First-principles data

tetragonal MnCeGe (P4/nmm, tetragonal)
functional: DFT-r2SCAN
percent change in lattice parameter a per 1% change in volume: 0.29
Δc/c0 in percent at a ΔV/V0 of 1%: 0.42

orthorhombic Ta2C (Pbcn, orthorhombic)
functional: DFT-r2SCAN
percent change in lattice parameter a per 1% change in volume: 0.31
percentage b-axis strain at 1% volumetric strain: 0.35
Δc/c0 in percent at a ΔV/V0 of 1%: 0.34